Simulation summary

## YGe2Si [Cmcm]
r²SCAN+rVV10 results
modulus of rigidity (G): 63 GPa
E: 152 GPa

## Cu2GeO3 [P-1]
r2SCAN results
modulus of rigidity (G): 26 GPa
E: 71 GPa

## HgMg2Se3 [Cc]
r²SCAN+rVV10 results
modulus of rigidity (G): 15 GPa
E: 42 GPa

## Ni6Si2B [P-62m]
r2SCAN results
modulus of rigidity (G): 87 GPa
E: 232 GPa